DFT results

uncharged 180° domain wall in SnS-type GeS monolayer, at +2% strain along the armchair axis with the other axis held, started on a row with an upper metal, two walls per 10 cells by PBEsol (remark: not checked against measurements; the wall may be at a saddle, and functionals differ widely) → σ_DW (negative if stripe domains are more stable) 78.43 meV/Å, wall width from the steepest gradient between rows 5.7 angstrom, peak polar displacement between the walls normalised to that of the uniformly polarised layer 0.99
uncharged 180° domain wall in an SnS-type monolayer of Sn2SSe (Sn and S above, Sn and Se below), periodic array of walls, two per 10 cells, starting from a row with the metal above by PBEsol (remark: not checked against measurements; the wall may be at a saddle, and functionals differ widely) → σ_DW (negative if stripe domains are more stable) 10.39 meV/Å, wall width from the steepest gradient between rows 9.9 angstrom, peak polar displacement between the walls normalised to that of the uniformly polarised layer 0.93